{"compound": "MnFe2Co", "space_group": "R-3m", "method": "r2SCAN meta-GGA", "V/N [Å3/atom]": 12.3}
{"compound": "Sr4PbTe5", "space_group": "No. 87", "method": "DFT-LDA", "theoretical VBM–CBM gap [eV]": 1.75}
{"compound": "InP (indium(III) phosphide)", "system": "shear strain of +1.2% between the [110] and [001] directions", "method": "HSE06 hybrid DFT", "theoretical minimum vertical band gap [eV]": 1.353, "experiment": "unstrained InP (sphalerite, F-43m): band gap = 1.35 eV (at Γ)"}
{"compound": "Nb2MnVPt4", "space_group": "No. 65", "method": "HISS", "V/N [Å3/atom]": 15.4}